DFT results

compound, symmetry, functional, static dielectric constant, expt.
orthorhombic LuLaO₃, "Pmn2₁, orthorhombic", r2SCAN, 29.0, "LuLaO3 (perovskite, Pnma): static permittivity 22 (single crystal)"